First-principles data

Tl2CaIrO6 in P21/c / r2SCAN / Vzz at the Tl nucleus -16.2 ×10²¹ V/m² / thallium electric field gradient (EFG) asymmetry parameter 0.79 / Vzz at the Ca nucleus -3.06 ×10²¹ V/m² / calcium electric field gradient (EFG) asymmetry parameter 0.85 / absolute value of eQV_zz/h at the calcium nucleus 3.02 MHz / maximum calcium nuclear quadrupole resonance (NQR) frequency 0.597 MHz
CsPu2Cl7 in Cmmm / r2SCAN+U / barycentre of the filled part of the Cl 3p band referenced to the valence band edge Ev -2.59 eV
C6H8O4Zn in P-1 / r2SCAN+rVV10 / formation enthalpy -0.61 eV atom⁻¹
NaLi2Sb in Fm-3m / r2SCAN / effective mass of electrons 0.29 m₀
KTl(BH4)2 in R-3m / r2SCAN shifted to the HSE06 gap / lowest photon energy with direct absorption coefficient α_dir ≥ 1 μm⁻¹ 5.79 eV / calculated onset–gap separation (E_onset − E_gap) 0.42 eV / lowest photon energy with direct absorption coefficient α_dir ≥ 10 μm⁻¹ 6.00 eV / α at 589 nm (direct transitions only) 0.00 per μm / ideal PCE at 0.5 μm absorber thickness (direct transitions only) 0.0 %
C11H11ClN2O6S in P-1 / r2SCAN+rVV10 / electron effective mass me* at 15° to [111] 4.6 m₀ / mn* at 29° to the bc-plane normal 7.2 m₀ / me* at 30° from the (010) plane normal 27 m₀
CrAsTe in P213 / r2SCAN / K/μ 1.39 / speed of sound (longitudinal) 4.82 km s⁻¹ / shear-wave speed cs 2.92 km s⁻¹ / vm 3.22 km s⁻¹ / θ_Debye 344 K / amorphous limit of the lattice thermal conductivity 0.76 W/m·K
Zr5Ru6In in Immm / r2SCAN / electronic density of states at the Fermi level N(EF) 0.20 per eV per atom
SbP4O12 in C2/c, 121Sb Mössbauer spectrum / r2SCAN / isomer shift at Sb nuclei (InSb standard) -3.58 mm/s / signed quadrupole coupling constant (QCC) of Sb -1.12 mm/s / Vzz at the Sb nucleus 2.55 ×10²¹ V/m² / antimony electric field gradient (EFG) asymmetry parameter 0.89
Na3Ca3GaSb4 in P63mc / r2SCAN+rVV10 / Vzz at the Na nucleus -1.01 ×10²¹ V/m² / sodium electric field gradient (EFG) asymmetry parameter 0.69 / absolute value of eQV_zz/h at the sodium nucleus 2.55 MHz / maximum sodium nuclear quadrupole resonance (NQR) frequency 1.37 MHz / Vzz at the Ca nucleus 0.78 ×10²¹ V/m² / calcium electric field gradient (EFG) asymmetry parameter 0.55
CaAu11In in C2/m / r2SCAN / reflectivity for light of wavelength 450 nm 51 % / reflectivity for light of wavelength 550 nm 68 % / reflectivity for light of wavelength 633 nm 75 % / reflectivity for light of wavelength 650 nm 76 %
HoRu2P2 in I4/mmm / r2SCAN / average Bader volume of Ho 14.9 Å³ / average Bader volume of Ru 15.9 Å³ / average Bader volume of P 15.1 Å³
Sc3Mg2Zn2 in C2/m / r2SCAN / absolute value of eQV_zz/h at the zinc nucleus 5.84 MHz / maximum zinc nuclear quadrupole resonance (NQR) frequency 1.73 MHz
ordered LaSe0.5S0.5 in P4/mmm / r2SCAN+rVV10 / 5d-projected local density of states at the Fermi level per eV per lanthanum atom 0.85 / 4f-projected local density of states at the Fermi level per eV per lanthanum atom 0.22 / 4p-projected local density of states at the Fermi level per eV per selenium atom 0.064 / 3p-projected local density of states at the Fermi level per eV per sulfur atom 0.066
Sr2Pt2ZnAl in Ibam / r2SCAN / bare plasma frequency ωpl 4.02 eV / Fermi-surface rms average of vF 5.70 ×10⁵ m/s / ρ0λ product 18.5 ×10⁻¹⁶ Ω m² / lowest Drude plasma frequency 1.84 eV / largest intraband plasma frequency 4.80 eV / resistivity × MFP along the best axis 13.1 ×10⁻¹⁶ Ω m²
Cs3MnH6 in Fm-3m / r2SCAN / Vzz at the Mn nucleus 0.00 ×10²¹ V/m² / Vzz at the H nucleus 0.61 ×10²¹ V/m² / hydrogen electric field gradient (EFG) asymmetry parameter 0.00 / absolute value of eQV_zz/h at the hydrogen nucleus 0.042 MHz / maximum hydrogen nuclear quadrupole resonance (NQR) frequency 0.031 MHz